First-principles data

When V2SiS4 [Pnma, no. 62] (double counting: following, kelvin: 600) is calculated with r2SCAN+DMFT at 600 K, the magnetic-ion share of the DMFT DOS at the gap edge where that share is smaller (0 if gapless or if a wide band sets the gap) is 71 %. We ran r2SCAN+DMFT at 600 K with a fixed double counting on Al2Fe4TaTi [P4/mmm, no. 123] (double counting: fixed, kelvin: 600) and found that its magnetic-ion share of the DMFT DOS at the gap edge where that share is smaller (0 if gapless or if a wide band sets the gap) is 0.00 %. We ran r2SCAN+DMFT at 600 K on ThCo2KN2 [P4_2/mcm, no. 132] (double counting: following, kelvin: 600) and found that its magnetic-ion share of the DMFT DOS at the gap edge where that share is smaller (0 if gapless or if a wide band sets the gap) is 0.00 %. We ran r2SCAN+DMFT at 600 K with no U on the anions on CuBF6 [C2/m, no. 12] (double counting: following, kelvin: 600) and found that its magnetic-ion share of the DMFT DOS at the gap edge where that share is smaller (0 if gapless or if a wide band sets the gap) is 0.00 %. When Pt5RuNi6 [Pmmm, no. 47] (double counting: fixed, kelvin: 600) is calculated with r2SCAN+DMFT at 600 K with a fixed double counting, the magnetic-ion share of the DMFT DOS at the gap edge where that share is smaller (0 if gapless or if a wide band sets the gap) is 0.00 %. We ran r2SCAN+DMFT at 600 K on ReRuSiO8 [C222_1, no. 20] (double counting: following, kelvin: 600) and found that its magnetic-ion share of the DMFT DOS at the gap edge where that share is smaller (0 if gapless or if a wide band sets the gap) is 0.00 %. We ran PBEsol+DMFT at 1200 K with a fixed double counting on RuCoSr2O6 [P4/mbm, no. 127] (double counting: fixed, kelvin: 1200) and found that its magnetic-ion share of the DMFT DOS at the gap edge where that share is smaller (0 if gapless or if a wide band sets the gap) is 0.00 %. We ran r2SCAN+DMFT at 600 K with a fixed double counting on NiPd5 [P4/mmm] (double counting: fixed, kelvin: 600) and found that its magnetic-ion share of the DMFT DOS at the gap edge where that share is smaller (0 if gapless or if a wide band sets the gap) is 0.00 %. We ran r2SCAN+DMFT at 600 K with a fixed double counting on AlNi3Fe2 [Cmcm, no. 63] (double counting: fixed, kelvin: 600) and found that its magnetic-ion share of the DMFT DOS at the gap edge where that share is smaller (0 if gapless or if a wide band sets the gap) is 0.00 %. We ran r2SCAN+DMFT at 600 K with a fixed double counting on L12 PtNi3 [Pm-3m, no. 221] (double counting: fixed, kelvin: 600) and found that its magnetic-ion share of the DMFT DOS at the gap edge where that share is smaller (0 if gapless or if a wide band sets the gap) is 0.00 %. When Mn4Fe10Si4Bi5 [Cmmm, no. 65] (double counting: fixed, kelvin: 600) is calculated with r2SCAN+DMFT at 600 K with a fixed double counting, the magnetic-ion share of the DMFT DOS at the gap edge where that share is smaller (0 if gapless or if a wide band sets the gap) is 0.00 %. We ran r2SCAN+DMFT at 600 K with a fixed double counting on Al4NiFe3 [P4/mmm, no. 123] (double counting: fixed, kelvin: 600) and found that its magnetic-ion share of the DMFT DOS at the gap edge where that share is smaller (0 if gapless or if a wide band sets the gap) is 0.00 %. We ran r2SCAN+DMFT at 600 K on Ir9Ba4O27 [P-3m1, no. 164] (double counting: following, kelvin: 600) and found that its magnetic-ion share of the DMFT DOS at the gap edge where that share is smaller (0 if gapless or if a wide band sets the gap) is 0.00 %. When NaAcCrTcO6 [Cm] (double counting: following, kelvin: 600) is calculated with r2SCAN+DMFT at 600 K, the magnetic-ion share of the DMFT DOS at the gap edge where that share is smaller (0 if gapless or if a wide band sets the gap) is 0.00 %. When FeTiSi2 [Pbam, no. 55] (double counting: fixed, kelvin: 600) is calculated with r2SCAN+DMFT at 600 K with a fixed double counting, the magnetic-ion share of the DMFT DOS at the gap edge where that share is smaller (0 if gapless or if a wide band sets the gap) is 0.00 %. We ran r2SCAN+DMFT at 600 K with a fixed double counting on MnFeCoSi [F-43m] (double counting: fixed, kelvin: 600) and found that its magnetic-ion share of the DMFT DOS at the gap edge where that share is smaller (0 if gapless or if a wide band sets the gap) is 0.00 %. We ran r2SCAN+DMFT at 600 K on Cu2MnN2 [R-3m] (double counting: following, kelvin: 600) and found that its magnetic-ion share of the DMFT DOS at the gap edge where that share is smaller (0 if gapless or if a wide band sets the gap) is 0.00 %. We ran r2SCAN+DMFT at 600 K with a fixed double counting on Ge2Ru3O10 [Cmmm, no. 65] (double counting: fixed, kelvin: 600) and found that its magnetic-ion share of the DMFT DOS at the gap edge where that share is smaller (0 if gapless or if a wide band sets the gap) is 0.00 %. We ran r2SCAN+DMFT at 600 K with a fixed double counting on Co3Ni2Pt [C2] (double counting: fixed, kelvin: 600) and found that its magnetic-ion share of the DMFT DOS at the gap edge where that share is smaller (0 if gapless or if a wide band sets the gap) is 0.00 %. We ran r2SCAN+DMFT at 600 K on V3P2O8 [P2_1/c, no. 14] (double counting: following, kelvin: 600) and found that its magnetic-ion share of the DMFT DOS at the gap edge where that share is smaller (0 if gapless or if a wide band sets the gap) is 84 %.